Simulation summary

DFT (r2SCAN) gives tetragonal AuF2 (gold difluoride) (I4/mcm, #140) a mean Bader basin volume V_Bader of Au of 19.2 Å3 and a mean Bader basin volume V_Bader of F of 12.9 Å3.
r2SCAN+U predicts that Ca2Fe22O33 (P1) has a mean Bader basin volume V_Bader of Ca of 12.2 Å3, a mean Bader basin volume V_Bader of Fe of 8.5 Å3 and a mean Bader basin volume V_Bader of O of 12.8 Å3.
r2SCAN+rVV10 gives monoclinic CaYAgTe3 (C2/m, #12) a mean Bader basin volume V_Bader of Ag of 23.2 Å3, a mean Bader basin volume V_Bader of Ca of 15.4 Å3, a mean Bader basin volume V_Bader of Y of 16.3 Å3 and a mean Bader basin volume V_Bader of Te of 41.6 Å3.
DFT (r2SCAN) predicts that orthorhombic Zr2TiN (Immm, #71) has a mean Bader basin volume V_Bader of Zr of 19.4 Å3, a mean Bader basin volume V_Bader of Ti of 16.4 Å3 and a mean Bader basin volume V_Bader of N of 12.5 Å3.